Calculated properties

Calculations on the reaction NH3* + F* → NH2* + HF* on Al-terminated NiAl(100) with harmonic transition-state theory on RPBE//rev-vdW-DF2 (remark: a lower minimum lies just before the saddle; a reactant or product has no intact minimum) yield a log10(kf/s⁻¹) at 200 °C, per site at unit coverages of -6.6, a log10(kf/s⁻¹) at 300 °C, per site at unit coverages of -3.4 and a log10(kf/s⁻¹) at 400 °C, per site at unit coverages of -1.1.

Calculations on the reaction Rh(acac)3* → Rh(acac)2* + acac* on Rh(111) precovered with 3.8 CO per nm² (1.57 nm² cell, acac: acetylacetonate) with rev-vdW-DF2 (remark: this method missed its lab check on clean surfaces' barriers; any barrier to entering the layer is left out; DFT didn't follow the whole path) yield a TS energy vs. gas-phase reactant of -1.74 eV.

With r2SCAN, we obtain for Ag at the coincidence interface of Rh(111) with Ti-terminated TiN(111) (one solute atom per 1.00 nm², matched at 16:13 surface cells, rotated by 13.9°, TiN strained by -0.4% and -0.4%) (remark: not checked against measurements; an idealized interface, with no sites tried inside the TiN) a segregation energy at the preferred site with respect to the substitutional position in bulk Rh (negative = exothermic) of -0.35 eV.

Calculations on the removal of one surface atom as ZrF4(g) on bare ZrO2(001) (monoclinic, rearranged, 2.8 O replaced per nm², 2 F added per O removed) (surface area of 1.07 nm² per cell) with HSE06//r2SCAN+rVV10 (remark: not checked against measurements; an upper bound) yield an energy required for removal at the least strongly held site found, any ligands being taken from the surface of 5.24 eV.

With r2SCAN, we obtain for a Hf(Al)-V(O) pair in α-aluminum oxide [R-3c] (net charge -3 e) (remark: such values missed their lab check) an O 1s binding energy shift relative to defect-free bulk in the initial-state approximation (single atom 3.2 Å from the defect centre) of -1.04 eV, an O 1s binding energy shift relative to defect-free bulk in the initial-state approximation (single atom 3.3 Å from the defect centre) of -2.04 eV, an initial-state O 1s ΔBE referenced to the defect-free host (1 atom, distance to defect center 3.5 Å, algebraic minimum over 2 nonequivalent sites at that distance) of -1.35 eV, an oxygen 1s initial-state chemical shift in binding energy, referenced to the perfect lattice and averaged over the 2 atoms in the higher-valued of 2 distinct sets lying 3.5 Å from the centre of the defect of -0.99 eV and an O 1s binding energy shift relative to defect-free bulk in the initial-state approximation (single atom 4.5 Å from the defect centre) of -1.82 eV.

Calculations on an O atom (bonded to 1 In, 1 Ga and 1 Zn; 3.09 Å from the defect) at an O vacancy holding one H (charge -1; as H on metal; the missing O was bonded to 2 Ga and 1 Zn; nearest metals Ga at 1.4 Å, Zn at 1.9 Å, Ga at 2.3 Å, Ga at 3.0 Å and Zn at 3.4 Å) in amorphous InGaZnO4 (a-InGaZnO4) with r2SCAN (remark: not checked against measurements; a learned potential made the glass; it may ionize in a larger cell; metals trap two of the electrons, and in HSE06 such forms are almost never as stable as charge +1; without the cell's charged background, about 0.2 eV higher per unit of positive charge; with the core hole its sign may differ) yield an initial-state oxygen 1s core-electron binding energy minus its mean value in the film without defects of -0.34 eV and an initial-state contribution to the O 1s binding energy shift, referenced to the same atom with no defect present of -0.05 eV.

Calculations on Zn(Si) in β-silicon carbide (net spin moment: 3 μB for charge +1, 2 μB for charge 0) with DD-r2SCAN + one-dimensional multiphonon theory with HSE06 coupling (remark: from an extrapolated curve; such values missed their lab check badly, and real capture can be far faster) yield a hole capture cross-section σp at 300 K via direct multiphonon emission, defect charge q = 0 before capture of 8.9e-15 cm².

Calculations on Li migration by the interstitial mechanism in ZrC [Fm-3m] with r2SCAN yield a Bader charge of Li in the lowest-energy configuration of 0.78 e, a Li magnetic moment in the lowest-energy configuration of 0 Bohr magnetons, a relaxation volume in the lowest-energy state of 7.9 Å3, a minimum Li-C distance in the ground state of 2.03 angstrom and a minimum Li-Zr distance in the ground state of 2.22 angstrom.

Calculations on GaMe3 adsorbed on bare Ge(111), with adatoms and rest atoms (2×2) (coverage 0.60 per nm², reacted: split into GaC2H6 (on Ge) and CH3 (on Ge), 1 Ga-C bond opened) with ωB97M-V//r2SCAN+rVV10 (remark: the same calculation in r2SCAN+rVV10 missed its lab check; other products may be lower) yield an adsorption energy of the reacted state relative to the gas-phase molecule (negative if exothermic) of -2.03 eV.

Calculations on a Ga atom (bonded to 5 O; 2.81 Å from the defect) at interstitial H (charge -1; as a hydroxyl; nearest metals Ga at 2.4 Å, Ga at 2.5 Å, Ga at 2.7 Å, Ga at 2.7 Å and Ga at 2.8 Å) in amorphous Ga2O3 (a-Ga2O3) with LAK on r2SCAN geometries (remark: such values missed their lab check; a learned potential made the glass; metals trap two of the electrons) yield a nuclear quadrupole coupling constant C_Q of ⁷¹Ga of 20.1 MHz.

With harmonic transition-state theory on rev-vdW-DF2, we obtain for CH3OH* dissociation to CH3O* and H* on Ir(211) with 1.6 preadsorbed methylcyclopentadienyl groups per nm² (in-plane cell area 1.82 nm²) (remark: this method missed its lab check on clean surfaces' barriers) a 200 °C forward rate constant, log10(k/s⁻¹) of 9.9, a 300 °C forward rate constant, log10(k/s⁻¹) of 10.4, a 400 °C forward rate constant, log10(k/s⁻¹) of 10.8 and a log10 of the reverse rate coefficient in s⁻¹ per surface site at 300 °C, for unit coverages of the reacting species of 3.3.

With PBEsol on HSE06 geometries, we obtain for a Cu(Zn)-Na(Zn) pair in zinc oxide (ZnO) (charge 0, spin 1, about Cs symmetry, nucleus: Zn with 4 O at 1.95 to 2.04 Å, 3.23 Å from the atom with the most spin, mean of 2 alike) an eQV_zz/h (⁶⁷Zn) of 10.3 MHz and a net spin within the atom's Voronoi cell of 0.010 electrons.

With LAK with a full core hole on r2SCAN geometries, we obtain for an O atom (neighbours Zn at 1.90 Å (which has 3 O), Zn at 1.97 Å (4 O), Zn at 2.02 Å (4 O), Zn at 2.05 Å (4 O); 2.74 Å from the defect) at an O vacancy (charge +2; the missing O was bonded to 1 Ga and 3 Zn; nearest metals Zn at 2.3 Å, Zn at 2.5 Å, Zn at 2.6 Å, Ga at 2.8 Å and Zn at 3.2 Å) in amorphous 1:3:6 indium-gallium-zinc oxide (broadening of 1 eV, energy axis shifted so the ZnO peak matches experiment) (remark: such values missed their lab check; a learned potential made the glass; includes a lasting rearrangement of the glass) an O K-edge absorption onset at a cross section of 0.25 Mb of 531.96 eV, an O K-edge XAS centroid (528–548 eV) of 538.25 eV, an O K-edge NEXAFS peak position (1st of 2) of 534.0 eV and a photon energy of O K-edge absorption peak 2 of 2 of 537.0 eV.

With r2SCAN with semicore states, we obtain for an O atom (bonded to 2 In and 2 Ga at 1.91 to 2.36 Å) in amorphous In-Ga-O with In:Ga = 1:5 (pristine structure from quench run 4) (remark: such values missed their lab check; a learned potential made the glass; the sign means little, as η is near 1) an electric quadrupole coupling constant C_Q of the O-17 nucleus of -1.62 MHz.

Calculations on a Ti vacancy in a stack of amorphous HfO2 and amorphous SiO2 between TiN(001) electrodes with 1.7 more O per nm² (4.2 Å inside the electrode from interface 1 (with the amorphous HfO2), at a site bonded to 6 N, 8.6×10¹³ per cm²) with LAK (remark: one site in one model; only its sign was checked against measurements) yield an electron barrier shift (positive for an increase in effective work function) of -0.03 eV.

With r2SCAN+rVV10, we obtain for H-adsorbed monolayer MoS2 at a coverage of 5.7 H nm⁻² (surface area of 1.40 nm² per cell) (remark: a rebuilt layer, which a real surface needn't reach; from a provisional projection; its electronic state is in doubt) a H-S ICOHP (avg.), added H attached to 1 S of -6.92 eV and a mean H-S bond order (ICOBI) for added H bonded to 1 S of 0.88.

With HSE06, we obtain for a Cd(In)-H(i) pair in indium phosphide (InP) (most favourable atomic arrangement for each defect charge) a change in defect formation energy at -1.5% volumetric strain under hydrostatic deformation, charge state 0 of 75 meV, a change in defect formation energy at +1.5% volumetric strain under hydrostatic deformation, charge state 0 of -74 meV, a strain-induced change in formation energy of the defect in charge state 0, most favourable orientation, (001) biaxial strain of -2% of 75 meV, a strain-induced change in formation energy of the defect in charge state 0, most favourable orientation, (001) biaxial strain of +2% of -104 meV, a change in defect formation energy at -1% strain under uniaxial stress along [110] for charge state 0, most favorable orientation of 18 meV and a change in defect formation energy at +1% strain under uniaxial stress along [110] for charge state 0, most favorable orientation of -31 meV.

Calculations on Cr(i) in tungsten carbide (WC) [P-6m2] with r2SCAN yield a Bader charge on Cr of 0.33 e, a μ(Cr) of 0 Bohr magnetons, a defect relaxation volume of 15.4 Å3, a nearest Cr–C separation of 1.88 angstrom and a nearest Cr–W separation of 2.32 angstrom.

Calculations on an O atom (bonded to 1 In and 3 Zn; 3.40 Å from the defect) at an O vacancy (charge 0; the missing O was bonded to 2 In and 2 Zn; nearest metals In at 1.5 Å, Zn at 1.9 Å, Zn at 2.4 Å, In at 2.5 Å and Zn at 2.9 Å) in amorphous In-Zn-O with In:Zn = 1:2 with r2SCAN (remark: not checked against measurements; a learned potential made the glass; includes a lasting rearrangement of the glass; with the core hole its sign may differ) yield an initial-state oxygen 1s core-electron binding energy minus its mean value in the film without defects of 0.04 eV and an initial-state contribution to the O 1s binding energy shift, referenced to the same atom with no defect present of 0.12 eV.

With r2SCAN+rVV10, we obtain for the reaction O-SiH2Me* + H2O → O-SiHMe(OH)* + H2 (co-reactant's ligand exchange; following O-H* + SiH3Me → O-SiH2Me* + H2; the grafted Si is bonded to one O of the surface) on α-cristobalite SiO2(101) with 4.9 single silanols per nm² (1.63 nm² cell) an E_HOMO (slab, vs. vacuum, before reaction) of -7.92 eV, a vacuum-aligned lowest empty level of the slab before the surface reaction of -1.47 eV and an outward dipole moment of the cell at the transition state relative to the unreacted surface of 0.08 e Å.

With r2SCAN on HSE06 geometries, we obtain for a La(Zr)-W(Hf) pair in ordered Hf0.5Zr0.5O2 [Pc] (polar orthorhombic phase, Hf and Zr in alternate (001) planes, charge -2, spin 3/2, about C1 symmetry, nucleus: Zr with 7 O at 2.05 to 2.22 Å, 3.48 Å from the atom with the most spin) (remark: hardly checked against measurements for such a metal; the isotropic part is numerically unsure by about 3 MHz; the isotropic part lacks core polarization; in a test radical the isotropic part was over 25% off the all-electron value) an isotropic ⁹¹Zr HFCC of -4.42 MHz.

With HSE06 at r2SCAN's lattice, we obtain for Be on Al's site next to a vacancy of As in zinc-blende AlAs [F-43m] (charge -1, Cs symmetry) a mean Be–As distance over 3 neighbors of the defect Be atom in a 64-site cell with one k-point of 2.220 angstrom.

Calculations on an extra Ni atom in amorphous SiOₓ with x = 1.75 (charge -1, Fermi level at mid-gap, mean over cells' lowest sites) with DD-PBE0 on r2SCAN geometries (remark: not checked against measurements; the glass is a bond-switching model) yield an E_sol (ref. free Ni atom) of 1.24 eV.

Calculations on a B atom (bonded to 3 F, and to O of the surface) of intact adsorbed BF3 on clean m-HfO2(001) (at a coverage of 0.95/nm²) with HSE06 ΔSCF on r2SCAN+rVV10 geometries (remark: not checked against measurements; the surface is metastable, as it has a lower form; partly dissociated, with a bond stretched by over 18%; at best metastable, as a reacted form is lower; a bond of the surface opens) yield a B 1s chemical shift referenced to the boron atom bonded to 3 F in the free BF3 molecule of -2.81 eV.

Calculations on the gas-phase protolysis MoHCp(CO)3 + N2H4 → MoH(NH2NH)(CO)3 + CpH with ωB97X-D3(BJ) yield a Mo–N internuclear separation for the new bond in the first-listed product of 1.97 angstrom, a Mo-N Mayer BO (bond formed, product 1) of 1.06, a Hirshfeld charge q(Mo) in the first product of 0.37 e, a H-C distance (new bond, second product) of 1.11 angstrom and a Mayer bond index for the H-C bond formed in the second product of 0.92.

With DD-RSH-CAM, we obtain for Ru(Zn) in ordered Mg0.5Zn0.5O [Pmc21] (alloy with ordered site occupancies) a most positive stable charge of 3 e and a minimum stable charge q_min of 0.00 e.

With HSE06, we obtain for a Pt(Si)-Se(Si) pair in silicon (Si) (charge +1, spin 1/2, about C1 symmetry, nucleus: Si with 3 Si at 2.33 to 2.37 Å and 1 Pt at 2.34 Å, 2.34 Å from the atom with the most spin) (remark: sensitive to the k-mesh; rough, as it's sensitive to the k-mesh; the isotropic part lacks core polarization) an eigenvalue of A(²⁹Si) closest to zero of -81.3 MHz, a median-magnitude eigenvalue of A(²⁹Si) of -82.8 MHz and a ²⁹Si principal hyperfine coupling constant of largest magnitude of -148 MHz.

With B3LYP-D4/C-PCM, we obtain for TS2 of Si-N bond cleavage in the SiBN model cluster SiF3-NHBH2 under aqueous acid hydrolysis with H3O⁺ (3 further explicit waters, etchant at 1 mol/L, associative path; at this point: Si-O forms) a Si(central)–N(leaving) bond length of 1.732 angstrom, an imaginary frequency magnitude of 79 cm⁻¹, an internuclear distance of the nascent Si–O bond of 3.077 angstrom and an angle between the incoming and leaving groups at the reaction center of 180 °.

With HSE06 ΔSCF, we obtain for a Si atom (bonded to 4 O at 1.59 to 1.65 Å; 3.3 Å from the defect's centre; 2.0 Å into the amorphous SiO2 from the interface) at a Si dangling bond (backed by three C) (charge 0; spin moment 1 μB; 0.4 Å into the 4H-SiC from the interface) in a stack of SiO2/4H-SiC(1-100) (remark: atoms' shifts narrowly missed their lab check; one small model of the interface; the mean of any spin-split line; the frozen core made Si's shifts 12% too large in test molecules; includes this model's interface dipole) a ΔBE(Si 2p) vs. the interior average of defect-free 4H-SiC of 1.95 eV.

Calculations on an O atom (bonded to 1 In, 1 Ga and 2 Zn; to 1 In, 1 Ga and 1 Zn without the defect; 3.77 Å from the defect) at interstitial H (charge -1; as a hydroxyl; nearest metals Zn at 2.5 Å, Zn at 2.6 Å, Zn at 2.6 Å, Zn at 2.6 Å and In at 2.7 Å) in amorphous In-Ga-Zn oxide (In:Ga:Zn = 1:1:2) with HSE06 on r2SCAN geometries (remark: such values missed their lab check; a learned potential made the glass; it may ionize in a larger cell; metals trap two of the electrons, and in HSE06 such forms are almost never as stable as charge +1; includes a lasting rearrangement of the glass; the sign means little, as η is near 1) yield an electric quadrupole coupling constant C_Q of the O-17 nucleus of -2.45 MHz.

Calculations on an ordered monolayer of the thiol C11H25NS (R-SH → RS* + ½ H2, R = 11-aminoundecyl) on pristine (0001) facet of Co (coverage 3.81 molecules nm⁻², 1 per surface cell) with rev-vdW-DF2 (remark: not checked against measurements; uncertain by about 0.2 μB) yield a change in slab spin moment due to the molecular overlayer (ferromagnetic state) of -0.6 μB per molecule.

Calculations on an O vacancy near the interface of amorphous Al2O3 on β-Ga2O3(-201) (5.0 Å into the amorphous Al2O3 from interface 1, at a site bonded to 3 Al) with r2SCAN (remark: one site in one model; one charge is only metastable; the same calculation in HSE06 missed its lab check) yield a Fermi-level position of the +1/0 charge-state crossover above the β-Ga2O3 VBM of 3.29 eV.